Calculated properties

Compound & Space group & Method & Remark & Mean atomic volume [Å3/atom] \\
\hline
barium nickel platinum oxide Ba2NiPtO6 & No. 156 & MACE-MPA-0 (machine-learned potential) & doubtful & 14.6 \\
Zr4SiC2 & No. 63 & GGA-PBEsol & - & 15.7 \\
SrGa2Al intermetallic & No. 62 & PET-MAD-S 1.6 (machine-learned potential) & - & 22.8 \\
MnFe11Pt4Pd2Ni2 & No. 107 & PET-OMat-S (machine-learned potential) & - & 13.0 \\
In3BiSb2S6 & No. 8 & rVV10 & - & 27.1 \\
Y4Mn3Re3Ni2Si8 & No. 121 & SevenNet-l3i5 (machine-learned potential) & - & 16.3 \\
AgCu5 & P4/mmm & EAM (force field) & - & 12.8 \\
silver tin antimonide AgSnSb & No. 216 & HISS & - & 26.3 \\